SnPtS₄ (space group P2/m, No. 10) by SCAN (remark: doubtful: it includes the strain energy of another functional's geometry) → heat of formation -0.5 eV per atom
YN₂ (space group Fm3̄m, No. 225) by LDA → heat of formation 0.0 eV per atom
Fe₃Rh₅ (space group P4/mmm, No. 123) by PBEsol → heat of formation 0.0 eV per atom
Ti₅Ga₆ (space group Cmmm, No. 65) by BEEF-vdW (remark: doubtful: it includes the strain energy of another functional's geometry) → heat of formation -0.4 eV per atom